Simulation summary

- SiO2 on Si(001) (model 3), O atom (bonded to 2 Si at 1.61 to 1.66 Å with an angle of 133°; 5.2 Å from the defect's centre; 1.6 Å into the amorphous SiO2 from the interface) at a regular Si-Si bond with added F (charge -1; 0.4 Å into the Si from the interface) in a stack: r²SCAN ΔSCF on HSE06 geometries (remark: atoms' shifts narrowly missed their lab check; one small model of the interface; the passivant doesn't stay bonded at the defect; the named bond stays whole, and another breaks) ΔE_B(O 1s) referenced to the average line position inside the a-SiO2 layer without the defect -1.40 eV
- underdense amorphous InGaZnO4 of density 5.24 g/cm³, O atom (of a hydroxyl; neighbours Zn at 1.96 Å (which has 4 O), In at 2.13 Å (5 O); H at 0.966 Å; 0.97 Å from the defect) at interstitial H (charge +1; as a hydroxyl; nearest metals Zn at 2.5 Å, In at 2.7 Å, Ga at 3.2 Å, Ga at 3.4 Å and Zn at 3.5 Å): LAK ΔSCF on r²SCAN geometries (remark: a learned potential made the glass; without the cell's charged background, about 0.2 eV higher per unit of positive charge) O 1s BE shift vs. mean O BE of the defect-free film 1.67 eV
- zincite (ZnO), Sn–Sn defect pair (Sn_Zn–Sn_Zn), charge +2, atom: O with 2 Zn at 1.99 to 2.01 Å and 2 Sn at 2.15 Å, 2.1 Å from the defect: r²SCAN ΔSCF (remark: such values missed their lab check) O 1s BE shift vs. pristine crystal 0.80 eV, initial-state contribution to the O 1s core-level shift relative to the perfect crystal 1.33 eV, final-state term of the O 1s CLS (referenced to the defect-free bulk) -0.53 eV
- OH-terminated m-HfO2(-111) (terminal OH: 2.3 nm⁻², bridging OH: 2.3 nm⁻²), O atom (bonded to C and Si; one of 2 alike) of intact adsorbed Si(OEt)4, areal coverage of 0.76 per square nanometer: PBEsol ΔSCF on r²SCAN+rVV10 geometries (remark: not checked against measurements) O 1s binding energy minus that of O attached to C and Si in gas-phase Si(OC2H5)4 -1.19 eV
- monoclinic ZrO2 (space group P21/c), interstitial F next to interstitial H, charge 0, atom: O with 1 H at 0.97 Å, 3 Zr at 2.21 to 2.37 Å, 1 F at 2.27 Å and 2 O at 2.51 to 2.69 Å, 1.0 Å from the defect: HSE06 ΔSCF on r²SCAN geometries (remark: such values missed their lab check) O 1s core-level shift relative to the same site in the perfect crystal 1.91 eV, O 1s core-level binding energy shift relative to the average over O sites in the perfect crystal 1.66 eV
- amorphous indium-zinc oxide (1:1 In:Zn), O atom (of a hydroxyl; neighbours Zn at 1.99 Å (which has 4 O), In at 2.19 Å (4 O), In at 2.35 Å (6 O); H at 1.010 Å; 1.01 Å from the defect) at an O vacancy holding two H (charge +2; as one H on metal and a hydroxyl; the missing O was bonded to 2 In and 1 Zn; nearest metals Zn at 1.9 Å, In at 2.0 Å, In at 2.3 Å, In at 3.2 Å and In at 3.4 Å): HSE06 ΔSCF on r²SCAN geometries (remark: a learned potential made the glass; without the cell's charged background, about 0.2 eV higher per unit of positive charge) O 1s BE shift vs. mean O BE of the defect-free film 1.45 eV
- a-InGaZnO (In:Ga:Zn = 3:1:2), O atom (neighbours Ga at 1.85 Å (which has 4 O), In at 2.03 Å (5 O), In at 2.08 Å (5 O); 3.81 Å from the defect) at interstitial H (charge -1; as H on metal; nearest metals Zn at 1.7 Å, In at 1.9 Å, Ga at 2.4 Å, Zn at 3.2 Å and In at 3.3 Å): LAK ΔSCF on r²SCAN geometries (remark: not checked against measurements; a learned potential made the glass; usually not the lowest form at this charge; without the cell's charged background, about 0.2 eV higher per unit of positive charge) O 1s BE shift vs. mean O BE of the defect-free film 0.14 eV
- α-Al2O3 (space group R-3c), Sb on Al's site, charge +2, atom: O with 3 Al at 1.89 to 2.06 Å and 1 Sb at 1.93 Å, 1.9 Å from the defect: PBEsol ΔSCF on r²SCAN geometries (remark: such values missed their lab check) O 1s BE shift vs. pristine crystal 1.63 eV
- alpha-quartz SiO2 (space group P3221), Ge on Si's site next to interstitial H, charge -1, atom: O with 1 H at 0.98 Å and 1 Si at 1.59 Å, 1.0 Å from the defect: r²SCAN ΔSCF (remark: such values missed their lab check) O 1s BE shift vs. pristine crystal -1.72 eV, initial-state contribution to the O 1s core-level shift relative to the perfect crystal -1.83 eV, final-state term of the O 1s CLS (referenced to the defect-free bulk) 0.11 eV
- Mo(110) surface with a 1/2 ML (2×1) oxygen overlayer in threefold sites, O atom (in CH3O; bonded to C, and to 3 Mo of the surface) of the adsorbed product of the step MeOH → OMe* + H* (MeOH dissociates at a bond to H), areal coverage of 0.89 per square nanometer: RPBE ΔSCF on r²SCAN+rVV10 geometries (remark: not checked against measurements; the product may have lower forms) core-level O 1s binding-energy shift (relative to O bonded to H and C in gaseous MeOH, after adding the adsorbate-free surface's work function) -2.20 eV
- Al2O3 on Al0.25Ga0.75N(0001), O atom (bonded to 4 Al at 1.78 to 2.15 Å; 2.4 Å from the defect's centre; 4.9 Å into the amorphous Al2O3 from the interface at the Ga face (0001) of Al0.25Ga0.75N) at an O vacancy (charge 0; 3.9 Å into the amorphous Al2O3 from the interface at the N face (000-1) of Al0.25Ga0.75N) in a stack: HSE06 ΔSCF (remark: atoms' shifts narrowly missed their lab check; one small model of the interface; the glass has partly ordered) ΔE_B(O 1s) referenced to the average line position inside the a-Al2O3 layer without the defect -0.31 eV
- Si3N4(0001) (β phase, NH2: 6.0 nm⁻², NH: 6.0 nm⁻²), O atom (in C5H7O2, which has no bond to the surface; bonded to C; accepting 3 H bonds from N; one of 2 alike) of reacted acetylacetone (enol) (split into C5H7O2 (with no bond to the surface) and H (on N)), areal coverage of 0.67 per square nanometer: PBEsol ΔSCF on r²SCAN+rVV10 geometries (remark: not checked against measurements; other products may be lower) ΔE_B(O 1s) vs. C-bound O in Hacac(g) -2.61 eV
- a-InGaZnO (In:Ga:Zn = 3:1:1), O atom (of a hydroxyl; neighbours Zn at 1.95 Å (which has 4 O), Zn at 2.03 Å (4 O), In at 2.18 Å (5 O); H at 0.969 Å; 0.97 Å from the defect) at interstitial H (charge -1; as a hydroxyl; nearest metals Zn at 2.3 Å, Zn at 2.5 Å, In at 2.5 Å, In at 2.8 Å and Ga at 3.0 Å): r²SCAN ΔSCF (remark: a learned potential made the glass; metals trap two of the electrons, and in HSE06 such forms are almost never as stable as charge +1; includes a lasting rearrangement of the glass; without the cell's charged background, about 0.2 eV higher per unit of positive charge) O 1s BE shift vs. mean O BE of the defect-free film 1.78 eV
- amorphous Al2O3 on amorphous InGaZn4O7, O atom (bonded to 1 Si at 1.65 Å, 1 Ga at 1.90 Å and 1 Zn at 2.17 Å; bonded to the added Si; 3.9 Å into the amorphous InGaZn4O7 from the interface) at Si on Zn's site with added H (charge +1; 2.6 Å into the amorphous InGaZn4O7 from the interface) in a stack: PBEsol ΔSCF on HSE06 geometries (remark: atoms' shifts narrowly missed their lab check; one small model of the interface; includes a wider rearrangement of the stack) O 1s binding energy shift with respect to the same atom without the defect 1.90 eV, initial-state component of the O 1s CLS vs. the same atom in the defect-free cell 1.40 eV, final-state contribution to the O 1s core-level shift relative to the same atom without the defect 0.50 eV
- amorphous indium-gallium oxide (3:1 In:Ga), O atom (neighbours Ga at 1.82 Å (which has 4 O), In at 2.19 Å (6 O), In at 2.31 Å (6 O), In at 2.41 Å (6 O)), non-defective cell, melt-quench realization 3: r²SCAN ΔSCF (remark: not checked against measurements; a learned potential made the glass) O 1s BE shift vs. mean O BE of the defect-free film 0.50 eV
- Si(100)-(2×1), with one Cl on each dimer atom, O atom (in CH2O2; bonded to C, and to Si of the surface) of reacted HCOOH (inserted into a surface Si-Si bond), coverage 0.85 per nm²: PBEsol ΔSCF on r²SCAN+rVV10 geometries (remark: not checked against measurements; other products may be lower) O 1s XPS chemical shift referenced to the O atom bonded to C in the free HCOOH molecule -1.61 eV
- amorphous In2O3 with an amorphous HfO2 overlayer, O atom (bonded to 1 H at 0.98 Å and 2 In at 2.05 to 2.15 Å; bonded to the added H; 2.9 Å into the amorphous In2O3 from the interface) at an O vacancy with added 2 H (charge +4; 0.3 Å into the amorphous In2O3 from the interface) in a stack: PBEsol ΔSCF on HSE06 geometries (remark: atoms' shifts narrowly missed their lab check; one small model of the interface; includes a wider rearrangement of the stack; atoms move off their sites; the passivant doesn't stay bonded at the defect) ΔE_B(O 1s) referenced to the average line position inside the a-In2O3 layer without the defect 1.77 eV, initial-state (IS) core-level shift ΔE_IS of O 1s, with the mean binding energy inside the defect-free amorphous In2O3 taken as zero 0.89 eV, final-state term in ΔE_B(O 1s), taking the interior mean of the defect-free amorphous In2O3 as zero 0.88 eV
- cassiterite (SnO2), Al–vacancy defect pair (Al_Sn–V_O), charge +1, atom: O with 1 Al at 1.77 Å and 2 Sn at 2.05 Å, 1.8 Å from the defect: HSE06 ΔSCF on r²SCAN geometries (remark: such values missed their lab check) O 1s BE shift vs. pristine crystal 0.25 eV
- amorphous Ga-Zn oxide (Ga:Zn = 1:1), O atom (of a hydroxyl; neighbours Ga at 1.93 Å (which has 5 O), Zn at 2.05 Å (5 O); H at 0.988 Å; 0.99 Å from the defect) at interstitial H (charge -1; as a hydroxyl; nearest metals Ga at 2.4 Å, Ga at 2.5 Å, Zn at 2.5 Å, Ga at 2.7 Å and Ga at 2.9 Å): LAK ΔSCF on r²SCAN geometries (remark: a learned potential made the glass; metals trap two of the electrons, and in HSE06 such forms are almost never as stable as charge +1; includes a lasting rearrangement of the glass; without the cell's charged background, about 0.2 eV higher per unit of positive charge) O 1s BE shift vs. mean O BE of the defect-free film 1.09 eV
- amorphous indium-gallium oxide (1:2 In:Ga), O atom (of a hydroxyl; neighbours In at 2.13 Å (which has 6 O), In at 2.17 Å (6 O); H at 0.980 Å; 0.98 Å from the defect) at interstitial H (charge +1; as a hydroxyl; nearest metals Ga at 2.4 Å, In at 2.5 Å, Ga at 2.6 Å, In at 2.7 Å and Ga at 2.8 Å): r²SCAN ΔSCF (remark: a learned potential made the glass; without the cell's charged background, about 0.2 eV higher per unit of positive charge) O 1s BE shift vs. mean O BE of the defect-free film 0.61 eV
- amorphous Al2O3 with an amorphous HfO2 overlayer, O atom (bonded to 3 Hf at 2.03 to 2.24 Å; 1.8 Å from the defect's centre; 2.5 Å into the amorphous HfO2 from the interface) at an O vacancy (charge +1; spin moment 1 μB; 4.1 Å into the amorphous HfO2 from the interface) in a stack: PBEsol ΔSCF on HSE06 geometries (remark: atoms' shifts narrowly missed their lab check; one small model of the interface; the mean of any spin-split line; includes a wider rearrangement of the stack) ΔE_B(O 1s) referenced to the average line position inside the a-HfO2 layer without the defect 0.61 eV
- amorphous indium-zinc oxide (1:2 In:Zn), O atom (of a hydroxyl; neighbours Zn at 2.04 Å (which has 4 O), In at 2.17 Å (6 O), In at 2.24 Å (5 O); H at 0.979 Å; 0.98 Å from the defect) at interstitial H (charge +1; as a hydroxyl; nearest metals Zn at 2.5 Å, In at 2.5 Å, In at 2.7 Å, In at 2.7 Å and In at 2.8 Å): r²SCAN ΔSCF (remark: a learned potential made the glass; without the cell's charged background, about 0.2 eV higher per unit of positive charge) O 1s BE shift vs. mean O BE of the defect-free film 1.81 eV
- monoclinic HfO2(010) film with W(110) top and bottom electrodes and 5.6 × 10¹⁴ cm⁻² of extra oxygen, O atom (bonded to 1 Hf at 2.11 Å and 3 W at 2.12 to 2.18 Å; 2.8 Å from the defect's centre; 1.2 Å outside the electrode's outer plane) at a W vacancy (in the electrode's outer plane) in a stack: PBEsol ΔSCF on r²SCAN geometries (remark: atoms' shifts narrowly missed their lab check; one small model of the interface; the shift's zero is unsure by a few tenths of an eV) oxygen 1s core-electron binding energy relative to its average between 3 and 5.5 Å from the metal in defect-free monoclinic HfO2(010) 0.86 eV, O 1s core-level shift in the initial-state approximation, referenced to the average over sites 3–5.5 Å from the metal in defect-free m-HfO2(010) 1.51 eV, final-state binding-energy shift ΔE_final of O 1s w.r.t. the site average in pristine m-HfO2(010) at a distance of 3 to 5.5 Å from the metal -0.65 eV
- HfO2 on Si(001), O atom (bonded to 3 Hf at 2.09 to 2.12 Å; 3.2 Å from the defect's centre; 2.4 Å into the amorphous HfO2 from the interface) at a Si dangling bond (backed by three Si) with added Cl (charge 0; 0.3 Å into the amorphous HfO2 from the interface) in a stack: r²SCAN ΔSCF on HSE06 geometries (remark: atoms' shifts narrowly missed their lab check; one small model of the interface) ΔE_B(O 1s) referenced to the average line position inside the a-HfO2 layer without the defect -0.15 eV
- a-InGaZnO (In:Ga:Zn = 1:4:1), O atom (of a hydroxyl; neighbours Ga at 1.85 Å (which has 4 O), In at 2.22 Å (6 O); H at 0.969 Å; 0.97 Å from the defect) at interstitial H (charge +1; as a hydroxyl; nearest metals Ga at 2.5 Å, In at 2.7 Å, Ga at 2.8 Å, In at 3.1 Å and Ga at 3.2 Å): r²SCAN ΔSCF (remark: a learned potential made the glass; without the cell's charged background, about 0.2 eV higher per unit of positive charge) O 1s BE shift vs. mean O BE of the defect-free film 1.61 eV
- hexagonal La2O3 (space group P-3m1), Sn dopant on a La site (Sn_La), charge -1, atom: O with 1 Sn at 2.19 Å and 3 La at 2.39 Å, 2.2 Å from the defect: r²SCAN ΔSCF (remark: such values missed their lab check) O 1s core-level shift relative to the same site in the perfect crystal 0.07 eV, O 1s core-level binding energy shift relative to the average over O sites in the perfect crystal 0.20 eV, initial-state term of ΔE_B(O 1s) (defective minus perfect crystal, same site) 0.07 eV, core-hole screening component of the oxygen 1s XPS chemical shift vs. the same crystallographic site in the defect-free crystal 0.00 eV
- amorphous Ta2O5 with 4.7 OH per nm², O atom (in Cl2HHfO; bonded to H and Hf; accepting an H bond from O) of the adsorbed product of the step O-HfCl3* + H2O → O-HfCl2(OH)* + HCl (earlier: HfCl4 binds at O-H and loses Cl as HCl), coverage 0.79 per nm²: r²SCAN ΔSCF on r²SCAN+rVV10 geometries (remark: not checked against measurements; one small patch, and a learned potential made the glass; the surface is metastable, as it has a lower form; the product may have lower forms) oxygen 1s core-electron binding energy shift (ΔCEBE) from O bonded to 2 H in gaseous H2O -3.74 eV, O 1s CLS in the initial-state approximation, relative to O bonded to 2 H in an isolated H2O molecule -0.63 eV, O 1s final-state shift (screening part only) vs. O bonded to 2 H in H2O(g) -3.11 eV
- 4H-SiC, Cl–O defect pair (Cl_C–O_i), 4H polytype, charge +1, on the C site with 4 Si at 1.89 Å, atom: O with 2 Si at 1.64 Å, part of the defect: HSE06 ΔSCF on r²SCAN geometries (remark: such values missed their lab check) O 1s core-level binding energy shift relative to substitutional O on the C site in charge state +2 -3.30 eV
- amorphous In-Ga-Zn oxide (In:Ga:Zn = 4:1:1), O atom (neighbours In at 2.10 Å (which has 5 O), In at 2.19 Å (6 O), In at 2.27 Å (6 O), In at 2.33 Å (6 O)), defect-free, quenched sample 2: HSE06 ΔSCF on r²SCAN geometries (remark: not checked against measurements; a learned potential made the glass) O 1s BE shift vs. mean O BE of the defect-free film -0.09 eV
- monoclinic HfO2(001) film on an amorphous SiO2 substrate, O atom (bonded to 1 Si at 1.63 Å and 2 Hf at 2.02 to 2.35 Å; 3.3 Å from the defect's centre; at the interface) at an O vacancy (charge -1; spin moment 1 μB; 0.2 Å into the monoclinic HfO2 from the interface) in a stack: r²SCAN ΔSCF on HSE06 geometries (remark: atoms' shifts narrowly missed their lab check; one small model of the interface; the mean of any spin-split line) O 1s binding energy shift with respect to the same atom without the defect -0.34 eV
- clean Ru(0001), O atom (bonded to C, and to 2 Ru of the surface) of intact adsorbed HCHO, areal coverage of 0.99 per square nanometer: PBEsol ΔSCF on r²SCAN+rVV10 geometries (remark: not checked against measurements) O 1s binding energy shift relative to O bonded to C in gas-phase HCHO (work function of the adsorbate-free surface added) -3.59 eV
- β-Ga2O3, C dopant on an O site (C_O), charge 0, on the O site with 3 Ga at 1.84 to 1.94 Å, atom: O with 1 C at 1.62 Å and 3 Ga at 1.97 to 2.19 Å, 1.6 Å from the defect: r²SCAN ΔSCF (remark: such values missed their lab check) O 1s core-level shift relative to the same site in the perfect crystal 1.62 eV, O 1s core-level binding energy shift relative to the average over O sites in the perfect crystal 1.74 eV, initial-state term of ΔE_B(O 1s) (defective minus perfect crystal, same site) 2.11 eV, core-hole screening component of the oxygen 1s XPS chemical shift vs. the same crystallographic site in the defect-free crystal -0.49 eV